compound; space group; method; valence spin splitting [meV]; valence spin splitting coefficient α [eV Å]; conduction spin splitting [meV]; conduction spin splitting coefficient α [eV Å]
Li2CeAs2; P-3m1; r2SCAN + spin-orbit coupling; 0.00; 0.00; 0.00; 0.00
NbAlBa2S6; R-3m; r2SCAN + spin-orbit coupling; 0.00; 0.00; 0.00; 0.00